r2SCAN+rVV10 predicts that the (20-1) surface of La6FeTl2 in C2/m (no spin) has a surface formation energy of 0.75 J/m^2.